First-principles data

Sn adatom on freestanding h-BN monolayer with one missing hexagonal ring (six atoms), at the site where it adsorbs by r2SCAN+rVV10 (remark: this method missed its lab check) => distance of the atom from the monolayer mid-plane 0.25 Å
Re adatom on free-standing h-BN monolayer containing a four-atom nanopore (one N and its three nearest neighbours) with O in place of its 6 rim atoms, at the site where it adsorbs by r2SCAN+rVV10 (remark: this method missed its lab check) => distance of the atom from the monolayer mid-plane 2.33 Å
one Sb atom on free-standing monolayer 1H-MoSe2 with two Se vacancies, one in each face and as close as they can be, at the transition state for passing through by r2SCAN+rVV10 => distance of the atom from the monolayer mid-plane 1.34 Å, net Bader charge of Sb -0.20 e, Hirshfeld atomic spin moment, Sb 0.07 μ_B, net spin magnetization 1 μ_B, minimum Sb–Mo distance 2.61 Å, E_def of the sheet 4.09 eV
one Co atom on free-standing pristine monolayer WSe₂ in the 1H phase, under 2% biaxial tension, at its most stable site by r2SCAN+rVV10 => distance of the atom from the monolayer mid-plane 0.65 Å, net Bader charge of Co 0.09 e, Hirshfeld atomic spin moment, Co 0.91 μ_B, net spin magnetization 1 μ_B, minimum Co–W distance 2.32 Å, minimum Co–Se distance 2.33 Å
one Cu adatom on free-standing monolayer 1H-MoS₂ with a 21.8° pentagon-heptagon tilt boundary containing Mo-Mo bonds, at its most stable site by r2SCAN+rVV10 => distance of the atom from the monolayer mid-plane 1.39 Å, net Bader charge of Cu 0.25 e, Hirshfeld atomic spin moment, Cu 0.00 μ_B, net spin magnetization 1 μ_B, minimum Cu–S distance 2.21 Å, minimum Cu–Mo distance 2.57 Å
free-standing defect-free h-BN monolayer with one Al adatom, at 6% biaxial tensile strain, at the site where it adsorbs by r2SCAN+rVV10 (remark: this method missed its lab check) => distance of the atom from the monolayer mid-plane 2.24 Å
one Cu atom on free-standing pristine monolayer InSe, where it lands by r2SCAN+rVV10 (remark: this method missed its lab check) => distance of the atom from the monolayer mid-plane 2.72 Å
Ni adatom on a free-standing 1H-WS₂ monolayer with two neighbouring V_S2 column vacancies, top and bottom S missing in each, TS for passing through the sheet by r2SCAN+rVV10 => distance of the atom from the monolayer mid-plane 0.10 Å, net Bader charge of Ni -0.54 e, minimum Ni–W distance 2.18 Å, E_def of the sheet 2.83 eV
one Ga atom on free-standing pristine monolayer 1T-SnS2, at the transition state for passing through by r2SCAN+rVV10 => distance of the atom from the monolayer mid-plane 0.00 Å, net Bader charge of Ga 0.98 e, minimum Ga–S distance 2.18 Å, minimum Ga–Sn distance 2.47 Å, E_def of the sheet 6.41 eV
one Ru adatom on free-standing monolayer 1H-MoS₂ with a 21.8° pentagon-heptagon tilt boundary containing Mo-Mo bonds, at the site where it adsorbs by r2SCAN+rVV10 (remark: this method missed its lab check) => distance of the atom from the monolayer mid-plane 1.20 Å
Fe adatom on porous free-standing graphene lacking one six-atom ring, with 6 in-plane N atoms taking the place of the rim atoms, at the site where it adsorbs by r2SCAN+rVV10 (remark: this method missed its lab check) => distance of the atom from the monolayer mid-plane 0.00 Å
one Sr atom on free-standing graphene with a Stone-Wales defect, at the transition state for passing through by r2SCAN+rVV10 => distance of the atom from the monolayer mid-plane 0.20 Å, net Bader charge of Sr 1.43 e, Hirshfeld atomic spin moment, Sr 0.04 μ_B, net spin magnetization 0 μ_B, minimum Sr–C distance 2.18 Å, E_def of the sheet 10.85 eV
lone manganese adatom on suspended monolayer 1H-MoTe₂ with a molybdenum monovacancy, TS for passing through the sheet by r2SCAN+rVV10 => distance of the atom from the monolayer mid-plane 3.44 Å, net Bader charge of Mn 0.70 e, minimum Mn–Te distance 2.62 Å, E_def of the sheet 0.53 eV
one Cr adatom on free-standing monolayer 1H-MoS₂ with three vacant S columns around one ring, TS for passing through the sheet by r2SCAN+rVV10 => distance of the atom from the monolayer mid-plane 0.00 Å, net Bader charge of Cr 0.49 e, Hirshfeld atomic spin moment, Cr 2.43 μ_B, net spin magnetization 4 μ_B, minimum Cr–Mo distance 2.22 Å, minimum Cr–S distance 2.46 Å
one Sr atom on free-standing pristine monolayer 1T-PtS2, at the transition state for passing through by r2SCAN+rVV10 => distance of the atom from the monolayer mid-plane 1.26 Å, net Bader charge of Sr 1.47 e, Hirshfeld atomic spin moment, Sr 0.03 μ_B, net spin magnetization 2 μ_B, minimum Sr–S distance 2.60 Å, minimum Sr–Pt distance 2.73 Å
one Zr atom on defect-free freestanding single-layer 1T-TiS₂, TS for passing through the sheet by r2SCAN+rVV10 => distance of the atom from the monolayer mid-plane 0.76 Å, net Bader charge of Zr 1.89 e, minimum Zr–S distance 2.39 Å, minimum Zr–Ti distance 2.61 Å, E_def of the sheet 5.55 eV
Sn adatom on porous free-standing graphene lacking one six-atom ring, with 6 in-plane O atoms taking the place of the rim atoms, at the site where it adsorbs by r2SCAN+rVV10 (remark: this method missed its lab check) => distance of the atom from the monolayer mid-plane 0.00 Å
single Mg atom on free-standing ML 1H-NbS₂ with one empty S column, TS for passing through the sheet by rev-vdW-DF2 => distance of the atom from the monolayer mid-plane 0.70 Å, net Bader charge of Mg 1.37 e, Hirshfeld atomic spin moment, Mg 0.00 μ_B, net spin magnetization 0 μ_B, minimum Mg–S distance 2.47 Å, minimum Mg–Nb distance 2.99 Å
one Zn atom on defect-free freestanding single-layer 1T-PtSe₂, at the site where it adsorbs by r2SCAN+rVV10 (remark: this method missed its lab check) => distance of the atom from the monolayer mid-plane 2.68 Å
one Au atom on free-standing monolayer h-BN with a six-atom hole (one ring) whose 6 rim atoms each carry one H, at the transition state for passing through by r2SCAN+rVV10 => distance of the atom from the monolayer mid-plane 0.26 Å, net Bader charge of Au -0.09 e, Hirshfeld atomic spin moment, Au 0.48 μ_B, net spin magnetization 1 μ_B, minimum Au–H distance 2.01 Å, E_def of the sheet 0.48 eV
Cr adatom on pristine freestanding monolayer h-BN, at the site where it adsorbs by r2SCAN+rVV10 (remark: this method missed its lab check) => distance of the atom from the monolayer mid-plane 2.63 Å
one Pt atom on free-standing monolayer 1H-MoS2 with one Mo vacancy, at its deepest site by r2SCAN+rVV10 => distance of the atom from the monolayer mid-plane 0.23 Å, net Bader charge of Pt 0.25 e, Hirshfeld atomic spin moment, Pt 0.00 μ_B, net spin magnetization 0 μ_B, minimum Pt–S distance 2.32 Å, minimum Pt–Mo distance 2.78 Å
one Mo adatom on free-standing monolayer 1H-MoS₂ with three vacant S columns around one ring, TS for passing through the sheet by r2SCAN+rVV10 => distance of the atom from the monolayer mid-plane 0.08 Å, net Bader charge of Mo 0.34 e, Hirshfeld atomic spin moment, Mo 0.00 μ_B, net spin magnetization 0 μ_B, smallest Mo···Mo distance 2.31 Å, E_def of the sheet 1.87 eV
one Pd atom on free-standing monolayer 1H-WSe2 with a vacancy of one W and all its six Se neighbours, at its deepest site by r2SCAN+rVV10 => distance of the atom from the monolayer mid-plane 0.00 Å, net Bader charge of Pd -0.42 e, Hirshfeld atomic spin moment, Pd 0.19 μ_B, net spin magnetization 2 μ_B, minimum Pd–W distance 2.70 Å
one cobalt atom on an unsupported 1T-SnS₂ monolayer with two sulfur vacancies, one on each side, at the closest possible distance, TS for passing through the sheet by r2SCAN+rVV10 => distance of the atom from the monolayer mid-plane 0.01 Å, net Bader charge of Co 0.19 e, Hirshfeld atomic spin moment, Co 1.38 μ_B, net spin magnetization 1 μ_B, minimum Co–S distance 2.21 Å, minimum Co–Sn distance 2.40 Å
Mo (single atom) / free-standing pristine 1L 1H-WS₂, at the site where it adsorbs by r2SCAN+rVV10 (remark: this method missed its lab check) => distance of the atom from the monolayer mid-plane 3.47 Å
one Au atom on free-standing monolayer 1H-MoSe2 with one Mo vacancy, where it lands by r2SCAN+rVV10 (remark: this method missed its lab check) => distance of the atom from the monolayer mid-plane 0.13 Å
one Ar atom on free-standing graphene with a divacancy whose 4 rim atoms are replaced by N, permeation TS by r2SCAN+rVV10 => guest–midplane distance 0.00 Å, distance to the defect center projected onto the sheet plane 0.00 Å, net Bader charge of argon 0.11 e, d_min(guest Ar–sheet N) 2.29 Å, aperture widening (avg. in-plane shift of nearest atoms away from guest) 0.17 Å, max. atomic displacement (sheet) 0.81 Å
one Co atom on free-standing pristine monolayer h-BN, at 2% biaxial tension, at the transition state for passing through by r2SCAN+rVV10 => distance of the atom from the monolayer mid-plane 0.41 Å, net Bader charge of Co 0.33 e, Hirshfeld atomic spin moment, Co 1.04 μ_B, net spin magnetization 1 μ_B, minimum Co–B distance 1.78 Å, minimum Co–N distance 1.79 Å
Ti single atom on divacancy-defective freestanding h-BN monolayer, at the site where it adsorbs by r2SCAN+rVV10 (remark: this method missed its lab check) => distance of the atom from the monolayer mid-plane 0.98 Å
single Mo atom on freestanding graphene with a divacancy reconstructed into three pentagons and three heptagons, TS for passing through the sheet by r2SCAN+rVV10 (remark: the saddle is unconfirmed) => distance of the atom from the monolayer mid-plane 0.29 Å, net Bader charge of Mo 1.49 e, minimum Mo–C distance 1.88 Å, E_def of the sheet 9.55 eV
one Cu atom on free-standing pristine graphene, at 2% biaxial tension, where it lands by r2SCAN+rVV10 (remark: this method missed its lab check) => distance of the atom from the monolayer mid-plane 2.05 Å